Calculated properties

Q: What does r²SCAN give for an In atom (bonded to 5 O; 3.01 Å from the defect) at an O vacancy (charge 0; the missing O was bonded to 2 In and 1 Ga; nearest metals Ga at 1.7 Å, In at 1.9 Å, In at 2.4 Å, In at 3.0 Å and Ga at 3.1 Å) in amorphous In-Ga-O with In:Ga = 2:1 (remark: not checked against measurements; a learned potential made the glass; with the core hole its sign may differ)?
A: The initial-state contribution to the In 1s binding energy shift from the average over In atoms in the defect-free film is 0.31 eV and the initial-state contribution to the In 1s binding energy shift, referenced to the same atom with no defect present is 0.26 eV.

Q: What does optB88-vdW//rev-vdW-DF2 give for CH2CCHCC surface species on a NiAl(100) slab with aluminum termination (remark: the same calculation in rev-vdW-DF2 missed its lab check)?
A: The formation energy relative to CH4(g) and H2(g) is 5.63 eV.

Task: estimate the RPBE//rev-vdW-DF2 result for the elementary step CC(O)CO* + * → CCO* + CO* on Ir(100).
Answer: barrier height from the adsorbed reactant to the transition state 0.15 eV

Task: estimate the r2SCAN+rVV10 result for the reaction Ta-N + CH3OH → Ta-OCH3 + H-N of one molecule with one Ta-N bond in non-crystalline Ta3N5 (one representative 2.09 Å bond, the attacked tantalum having 5 N neighbours and the leaving N having 4 Ta neighbours at 97°, 99° and 148° from the bond, before exposure to the molecule) (remark: a learned potential made the glass).
Answer: q_Bader(attacked Ta) 2.53 e and Bader charge of the leaving nitrogen -1.60 e